First-principles data

Formula, System, Functional, Remark, H–Cl separation at the saddle point for the bond that forms [Å], P–O separation at the saddle point for the bond that forms [Å], d_TS(O–H) of the bond cleaved in the reaction [Å], d_TS(P–Cl) of the bond cleaved in the reaction [Å], Lower bound on the saddle-point imaginary frequency [cm-1]
amorphous Al2O3 with 7.2 OH per nm², "reaction O-H* + PCl3 → O-PCl2* + HCl, 1.11 nm² cell", r2SCAN+rVV10, one patch of a glass that a learned potential made; other bonds change too; the slab has a lower form, 2.15, 1.92, 0.97, 2.28, 79